Calculated properties

compound; system; theory; remark; reaction enthalpy at 298 K [eV]
reaction Co(iPr-amd)2(g) + 4 SiH2I2(g) → CoSi2(s) + 2 SiI4(g) + 4 CH3CCH(g) + 2 CH3CN(g) + 10 H2(g) + N2(g); iPr-amd: N,N'-diisopropylacetamidinate; ωB97M-V with measured sublimation enthalpies and rev-vdW-DF2's formation energy of the solid; this method missed its lab check; 9.49
reaction 3/2 [Al(N(CH3)2)3]2(g) + Ni(CH2CHCH2)Cp(g) → NiAl(s) + Al(N(CH3)2)2Cp(g) + Al(CH2CHCH2)(N(CH3)2)2(g) + 5 CH3NCH2(g) + 5/2 H2(g); -; ωB97M-V with measured sublimation enthalpies and rev-vdW-DF2's formation energy of the solid; this method missed its lab check; 7.64
the reaction Ir(CH2CHCHCH2)Cp(g) + 2/3 O2(g) → Ir(s) + CpH(g) + 5/6 CH2CHCHCH2(g) + 2/3 CO2(g); -; CCSD(T) with measured sublimation enthalpies; -; -2.94
the reaction MoO2(acac)2(g) + 2 Si2H6(g) → Mo(s) + 2 CH3C(O)CHCCH2(g) + 4 SiO(g) + 7 H2(g); acac: acetylacetonate; ωB97M(2) with measured sublimation enthalpies; the same calculation in ωB97M-V missed its lab check; 8.12